[mBJ] NaPbCl3 (Pm) (remark: doubtful): hole effective mass mh* harmonically averaged over directions = 2.063 m_0
[r²SCAN] ordered CdSn0.5Si0.5As2 (I-4, no. 82): hole effective mass mh* harmonically averaged over directions = 0.115 m_0, G_VRH = 29.58 GPa, polycrystalline Young's modulus (Hill) = 76.47 GPa, highest zone-center phonon frequency of the computed cell = 372.2 1/cm, Hill-averaged Poisson ratio = 0.293, polycrystalline longitudinal sound velocity = 4.350 km s⁻¹
[r2SCAN+D3(BJ)] Fr2Ga2Bi2O (C2/m) (remark: doubtful: the gap is so narrow that the bands may be inverted): hole effective mass mh* harmonically averaged over directions = 0.968 m_0
[GGA-PBEsol] Cs6OPo2 (P-3m1, no. 164): hole effective mass mh* harmonically averaged over directions = 0.937 m_0, G_VRH = 7.01 GPa, polycrystalline Young's modulus (Hill) = 17.84 GPa, elastic constant C11 = 26.12 GPa, elastic constant C12 = 7.82 GPa